DFT results

Crystal; Space group; Case; Method; Result
ZrO2; P21/c; K migration by the interstitial mechanism, monoclinic, charge +1; HSE06 hybrid DFT; migration barrier height along [0 1 0] 2.04 eV
TiMn2P12; C2/c; -; r2SCAN meta-GGA; magnetization M 0.0 μ_B/atom